First-principles data

- HfTiNbGa (Cmm2): PBEsol electronic density of states near the Fermi level (within about 0.4 eV) 1.020 states/eV per atom
- V6AlGe (Pm-3): r2SCAN crystal density 6.243 g/cm^3, mean distance to the closest neighbouring atom 2.449 angstrom, a-axis length 4.759 angstrom, mean V-site bond distance (CN = 14) 2.765 angstrom
- FeRh2In (P4/mmm), -4.5% uniaxial strain along [100]: HSE06 (remark: without LO-TO splitting) ω_max(Γ) 265 cm⁻¹
- ZnSiN2 (R3m), pressurized to 2.5 GPa: HSE06 calculated band-gap energy 2.1 eV
- BeCdZn2Se4 (R3m), at the lattice parameters of BeCdZn2S4: DSH+SOC calculated band-gap energy 2.8 eV
- Rb2HfBrI5 (I4mm): TASK (remark: doubtful) effective mass of electrons 1.35 m_0
- HfSnO4 (I4_1/amd): PET-OMat-S (machine-learned potential) atomic volume 13 Å^3/atom
- Li3WO3F3 (R3): PBEsol mean high-frequency relative permittivity 2.905, direction-averaged n(0) 1.704, birefringence (ne − no) -0.120